Calculated properties

With r2SCAN, we obtain for ordered Cd0.5Mg0.5S (space group R3m, No. 160) a volume of 24.0 Å³ per atom.
Calculations on Zr2GaN (space group R3m, No. 160) with r2SCAN yield a volume of 16.1 Å³ per atom.